Calculated properties

r2SCAN+SOC run on half-Heusler PdMgSb finished: formation energy from the elements = -0.66 eV per atom
MACE-MPA-0 (machine-learned potential) run on Pb₅S₄Se [R3m, No. 160] finished: C11 = 48.62 GPa, C12 = 44.38 GPa, C13 = 6.00 GPa, C33 = 19.40 GPa, C44 = 12.27 GPa
r2SCAN run on AlTiIn₂Sb₂P₂ [P1, No. 1] finished: density = 4.561 g/cm³, mean distance to the closest neighbouring atom = 2.515 Å, lattice parameter along the a axis = 5.975 Å, b-axis lattice constant = 6.104 Å, lattice constant c = 7.400 Å, mean distance between the titanium site and the 4 closest atoms = 2.593 Å
LDA run on LaBr₂ [R3m, No. 160], +2.4% equibiaxial strain in (0001), other strain components zero finished: average Fermi velocity = 0.967 10⁵ m/s
PBEsol run on Al₂InN₃ [I4̄m2, No. 119], at 5 GPa finished: softest optical mode frequency at q = 0 (negative if unstable) = 155.0 cm-1, average lattice thermal conductivity at 300 K = 98.77 W/m·K, lattice thermal conductivity κ_⊥ (normal to c) at 300 K = 121.8 W/m·K, directionally averaged lattice thermal conductivity at 300 K without isotope scattering = 99.49 W/m·K
optPBE-vdW run on Ga₂Te₃ [I4₁md, No. 109], biaxial ε_∥ = +0.75%, (001) plane finished: computed energy gap = 0.94 eV [experiment: unstrained Ga2Te3 (sphalerite, F-43m): band gap = 1.35 eV (298 K)]
PET-MAD-S 1.6 (machine-learned potential) run on CuTi₅ [Cmmm, No. 65] finished: mean atomic volume = 16.1 A^3/atom
r2SCAN run on CaSiTeO₆ [P6̄c2, No. 188], uniaxially strained by +3% along [0001] finished: computed energy gap = 4.27 eV
r2SCAN run on Al₄PAsSb₂ [R3m, No. 160] (remark: doubtful) finished: electron effective mass m* = 0.36 m_0
HISS run on AuCuPb₂O₄ [P4/mmm, No. 123] finished: near-Fermi-level density of states (DOS, window half-width ≈ 0.2 eV) = 0.214 states/eV per atom
MACE-MPA-0 (machine-learned potential) run on ZnCd₃Te₂S₂ [Pmm2, No. 25] finished: VRH shear modulus G = 15.86 GPa, VRH Young's modulus = 42.50 GPa, maximum zone-centre phonon frequency ω_max of the modelled cell = 249.0 cm-1, E_mix (ref. Cd₃ZnS₄ and Cd₃ZnTe₄, both Pmm2) = 36.71 meV atom⁻¹, ν_VRH = 0.340, isotropic aggregate V_P = 3.577 km s⁻¹
PET-OMat-S (machine-learned potential) run on SnSiGe2 [Pmm2], at 1.5 GPa finished: mean atomic volume = 25.2 A^3/atom
PBEsol run on AuSr₂ [I4/mmm, No. 139] finished: softest optical mode frequency at q = 0 (negative if unstable) = 67.80 cm-1, phonon contribution to the basal-plane electrical resistivity at 300 K = 18.13 micro-ohm cm, ρ_c (phonon-limited, 300 K) = 16.62 micro-ohm cm, electron-phonon coupling constant λ = 0.275, mean free path of electrons at 300 K = 9.558 nm
HSE06 run on NiCoFe₃ [Cmcm, No. 63] (remark: doubtful: it relaxed to a cell whose proportions differ from the given one's by over 8%) finished: computed energy gap = 0.00 eV
HSE06 run on AgKC₂ [P4/mmm, No. 123], -2.25% equibiaxial strain in (110), other strain components zero finished: mean distance to the closest neighbouring atom = 1.871 Å, d_min(K–first shell) = 3.045 Å, longest K–neighbour distance in the first coordination sphere = 3.112 Å
SevenNet-l3i5 (machine-learned potential) run on MgZr4Zn [P4/mmm] finished: softest optical mode frequency at q = 0 (negative if unstable) = 65.90 cm-1
r2SCAN+rVV10 run on PtPdSe4 [P21/c], +4.5% biaxial strain in the (001) plane finished: softest optical mode frequency at q = 0 (negative if unstable) = 23.65 cm-1
r2SCAN run on Zr₂Hf₂CN [Cmmm, No. 65] finished: near-Fermi-level density of states (DOS, window half-width ≈ 0.2 eV) = 0.473 states/eV per atom, Drude plasma energy ħω_p averaged over directions = 4.047 eV, orientation-averaged ρλ product = 14.39 10⁻¹⁶ Ω m²
rigid-ion Morse (force field) run on Ti₂Ba₃O₇ [I4/mmm, No. 139] (remark: without LO-TO splitting) finished: highest optical phonon frequency at Γ = 696 cm-1
r2SCAN run on InGaPAs [P3m1] finished: lattice parameter along the a axis = 4.077 Å, lattice constant c = 20.23 Å, density = 4.969 g/cm³, mean distance to the closest neighbouring atom = 2.470 Å, d_min(P–first shell) = 2.370 Å, longest P–neighbour distance in the first coordination sphere = 2.566 Å
r2SCAN run on SnLaKF₆ [P3, No. 143] finished: θ_D^el = 277.1 K
PBEsol run on Mg4ZnS3Se2 [R3m] finished: softest optical mode frequency at q = 0 (negative if unstable) = 34.19 cm-1
PBEsol run on Al₄Pt₃Co [R3, No. 146], at 3 GPa (remark: without LO-TO splitting) finished: highest optical phonon frequency at Γ = 383 cm-1
LDA run on Li₂Ta₃ [I4/mmm, No. 139] finished: near-Fermi-level density of states (DOS, window half-width ≈ 0.4 eV) = 0.724 states/eV per atom
r2SCAN run on Ga₄InSb₅ [R3m, No. 160], biaxial ε_∥ = +1.2%, (0001) plane finished: mean atomic volume = 30.6 A^3/atom
vdW-DF2 run on Lu2PdAg [P4/mmm], +1.5% uniaxial strain along [110] finished: mean atomic volume = 23.2 A^3/atom
LDA run on PtRh₅ [P4/mmm, No. 123] finished: near-Fermi-level density of states (DOS, window half-width ≈ 0.2 eV) = 1.423 states/eV per atom
r2SCAN run on Mn₂V₃TaTi₄ [Amm2, No. 38] finished: near-Fermi-level density of states (DOS, window half-width ≈ 0.2 eV) = 1.254 states/eV per atom
r2SCAN+D3(BJ)-ATM run on Ba2ZrTiO6 [Fm-3m] (remark: doubtful: the cell and its end members may not have kept one structure) finished: E_mix (ref. BaTiO₃ and BaZrO₃, both R3m) = -0.603 meV atom⁻¹
HSE06 run on VZr₃CN [Imm2, No. 44] finished: formation energy from the elements = -0.89 eV per atom
r2SCAN+D3(BJ) run on Sn3SeS5 [P3m1], +0.75% biaxial strain in the (0001) plane finished: strain perpendicular to the (0001) plane = -0.616 %
MACE-MPA-0+D3(BJ) (machine-learned potential) run on SnPb₃O₆ [R3̄, No. 148], uniaxially strained by +2% along [112̄0] (remark: doubtful) finished: mean atomic volume = 14.7 A^3/atom